Simulation summary

DFT-PBE gives tetragonal TiCo (#123) (remark: doubtful: the cell and its end members may not have kept one structure) a mixing energy relative to Ti and Co in the Fm-3m structure of -427.6 meV atom⁻¹.